Calculated properties

orthorhombic hafnium tungsten titanium silicide (HfWTi2Si4) (Pmm2)
functional: optB88-vdW
density of electronic states g(E) within roughly 0.2 eV on either side of the Fermi level: 0.487 states/eV per atom

K2CdTiO4 (I-4), +2.25% shear strain between [001] and [110]
functional: MACE-MPA-0+D3(BJ) (machine-learned potential)
strain energy E_s: 0.670 meV atom⁻¹
shear stress σ_s: 0.534 GPa

trigonal Sn3S4Te2 (P3m1)
functional: r2SCAN+D3(BJ)
density of electronic states g(E) within roughly 0.2 eV on either side of the Fermi level: 0.264 states/eV per atom

FeSi (Pm-3m)
functional: OFR2
heat of formation: -0.44 eV atom⁻¹
expt.: FeSi (P213): formation enthalpy = -80.3 kJ/mol (298 K)